Within LC-ωPBE-D3(BJ)/SMD//B3LYP-D4 with no outer waters, the aqueous conversion of [Pb(C2H2N3)(H2O)3]⁺ (distorted seesaw, singlet, ligand bound by 1 ring N) to [Pb(C2H3N3)(OH)(H2O)]⁺ (trigonal pyramidal, singlet, ligand bound by 1 ring N, protonated at ring N) (balanced by liquid water; ligand, in any protonation state: 1,2,4-triazole) (remark: not checked against measurements) is found to have a standard Gibbs free energy change at 25 °C of 0.8 kJ/mol.
Within LC-ωPBE-D3(BJ)/SMD//B3LYP-D4 with no outer waters, the aqueous conversion of [Ni(C8H4O4)(H2O)5] (octahedral, triplet, ligand bound by 1 carboxyl O) to [Ni(C8H4O4)(H2O)4] (octahedral, triplet, ligand bound by 2 carboxyl O) (balanced by liquid water; ligand, in any protonation state: phthalate) (remark: not checked against measurements) is found to have a standard Gibbs free energy change at 25 °C of 3.6 kJ/mol.
Within PBE0-D3(BJ)/SMD//B3LYP-D4 with no outer waters, the aqueous conversion of [MoO2(C4H4O6)(OH)(H2O)]⁻ (distorted octahedral, singlet, ligand bound by 1 alcohol O and 1 carboxyl O, protonated at alcohol O and carboxyl O) to [MoO2(C4H4O6)(OH)]⁻ (square pyramidal, singlet, ligand bound by 1 alcohol O and 1 carboxyl O, protonated at alcohol O and carboxyl O) (balanced by liquid water; ligand, in any protonation state: L-tartrate) (remark: not checked against measurements) is found to have a standard Gibbs free energy change at 25 °C of -11.4 kJ/mol.
Within ωB97M-V/SMD//B3LYP-D4 with no outer waters, the aqueous conversion of [Hf(C5H7O2)(OH)3(H2O)] (distorted octahedral, singlet, ligand bound by 2 carbonyl O) to [Hf(C5H7O2)(OH)3] (trigonal bipyramidal, singlet, ligand bound by 2 carbonyl O) (balanced by liquid water; ligand, in any protonation state: acetylacetonate) (remark: not checked against measurements) is found to have a standard Gibbs free energy change at 25 °C of 22.9 kJ/mol.
Within LC-ωPBE-D3(BJ)/SMD//B3LYP-D4 with no outer waters, the aqueous conversion of [TaO(C2H4NO2)(OH)3]⁻ (distorted octahedral, singlet, ligand bound by 1 amine N and 1 carboxyl O) to [Ta(C2H4NO2)(OH)5]⁻ (pentagonal bipyramidal, singlet, ligand bound by 1 amine N and 1 carboxyl O) (balanced by liquid water; ligand, in any protonation state: glycinate) (remark: not checked against measurements) is found to have a standard Gibbs free energy change at 25 °C of 23.8 kJ/mol.
Within LC-ωPBE-D3(BJ)/SMD//B3LYP-D4 with no outer waters, the aqueous conversion of [Cu(H2PO2)(H2O)5]⁺ (octahedral, doublet, ligand bound by 1 O) to [Cu(H2PO2)(H2O)3]⁺ (square planar, doublet, ligand bound by 1 O) (balanced by liquid water; ligand, in any protonation state: hypophosphite) (remark: not checked against measurements) is found to have a standard Gibbs free energy change at 25 °C of 6.0 kJ/mol.
Within r2SCAN-D4/SMD//B3LYP-D4 with no outer waters, the aqueous conversion of [Ce(OH)3(H2O)3] (distorted octahedral, doublet) to [Ce(OH)3(H2O)2] (trigonal bipyramidal, doublet) (balanced by liquid water) (remark: not checked against measurements; Ce's f orbital was held fixed, which can move it by several kJ/mol) is found to have a standard Gibbs free energy change at 25 °C of -1.1 kJ/mol.
the aqueous conversion of [Ce(HO2)2(OH)(H2O)4] (roughly square antiprismatic, doublet, ligand bound by 2 O and 1 OH, protonated at O and coordinated O) to [Ce(HO2)2(OH)(H2O)] (trigonal prismatic, doublet, ligand bound by 2 O and 2 OH, protonated at coordinated O ×2) (balanced by liquid water; ligand, in any protonation state: peroxide) was studied in ωB97M-V/SMD//B3LYP-D4 with no outer waters (remark: not checked against measurements), where its standard Gibbs free energy change at 25 °C equals -11.5 kJ/mol.
Within LC-ωPBE-D3(BJ)/SMD//B3LYP-D4 with no outer waters, the aqueous conversion of [In(C2H6O2)(H2O)5]³⁺ (octahedral, singlet, ligand bound by 1 alcohol OH, protonated at alcohol O and coordinated alcohol O) to [In(C2H6O2)(H2O)6]³⁺ (capped trigonal prismatic, singlet, ligand bound by 1 alcohol OH, protonated at alcohol O and coordinated alcohol O) (balanced by liquid water; ligand, in any protonation state: ethylene glycol) (remark: not checked against measurements) is found to have a standard Gibbs free energy change at 25 °C of 19.0 kJ/mol.
Within LC-ωPBE-D3(BJ)/SMD//B3LYP-D4 with no outer waters, the aqueous conversion of [In(C6H4O2)(OH)(H2O)3] (octahedral, singlet, ligand bound by 2 phenolic O) to [In(C6H4O2)(OH)(H2O)2] (trigonal bipyramidal, singlet, ligand bound by 2 phenolic O) (balanced by liquid water; ligand, in any protonation state: catecholate) (remark: not checked against measurements) is found to have a standard Gibbs free energy change at 25 °C of 9.7 kJ/mol.
Within ωB97M-V/SMD//B3LYP-D4 with no outer waters, the aqueous conversion of [MoO2F2(OH)]⁻ (distorted trigonal bipyramidal, singlet) to [MoO2F2(OH)(H2O)]⁻ (octahedral, singlet) (balanced by liquid water) (remark: not checked against measurements) is found to have a standard Gibbs free energy change at 25 °C of 3.6 kJ/mol.
the aqueous conversion of [Sn(C6H5N3)(H2O)3]²⁺ (distorted seesaw, singlet, ligand bound by 1 ring N, protonated at ring N) to [Sn(C6H5N3)(H2O)4]²⁺ (square pyramidal, singlet, ligand bound by 1 ring N, protonated at ring N) (balanced by liquid water; ligand, in any protonation state: benzotriazole) was studied in r2SCAN-D4/SMD//B3LYP-D4 with no outer waters (remark: not checked against measurements), where its standard Gibbs free energy change at 25 °C equals 9.4 kJ/mol.
Within ωB97M-V/SMD//B3LYP-D4 with no outer waters, the aqueous conversion of [Cu(C2H3O2)(H2O)] (linear, singlet, ligand bound by 1 carboxyl O) to [Cu(C2H3O2)(H2O)2] (T-shaped, singlet, ligand bound by 1 carboxyl O) (balanced by liquid water; ligand, in any protonation state: acetate) (remark: not checked against measurements) is found to have a standard Gibbs free energy change at 25 °C of 5.5 kJ/mol.
the aqueous conversion of [Hf(C2O4)(H2O)6]²⁺ (square antiprismatic, singlet, ligand bound by 2 carboxyl O) to [Hf(C2O4)(H2O)5]²⁺ (capped trigonal prismatic, singlet, ligand bound by 2 carboxyl O) (balanced by liquid water; ligand, in any protonation state: oxalate) was studied in LC-ωPBE-D3(BJ)/SMD//B3LYP-D4 with no outer waters (remark: not checked against measurements), where its standard Gibbs free energy change at 25 °C equals 6.2 kJ/mol.
the aqueous conversion of [Hg(C2O4)(H2O)3] (trigonal bipyramidal, singlet, ligand bound by 2 carboxyl O) to [Hg(C2HO4)(OH)(H2O)2] (seesaw, singlet, ligand bound by 1 carboxyl O, protonated at carboxyl O) (balanced by liquid water; ligand, in any protonation state: oxalate) was studied in ωB97M-V/SMD//B3LYP-D4 with 12 explicit outer waters and a learned potential's vibrations (remark: not checked against measurements; unsure by about 10 kJ/mol), where its standard Gibbs free energy change at 25 °C equals 33.0 kJ/mol.
Within PBE0-D3(BJ)/SMD//B3LYP-D4 with no outer waters, the aqueous conversion of [Fe(CH3S)(H2O)5]²⁺ (octahedral, sextet, ligand bound by 1 thiol S) to [Fe(CH3S)(H2O)4]²⁺ (square pyramidal, sextet, ligand bound by 1 thiol S) (balanced by liquid water; ligand, in any protonation state: methanethiolate) (remark: not checked against measurements; a ligand is largely a radical, so the oxidation state is only formal) is found to have a standard Gibbs free energy change at 25 °C of 18.0 kJ/mol.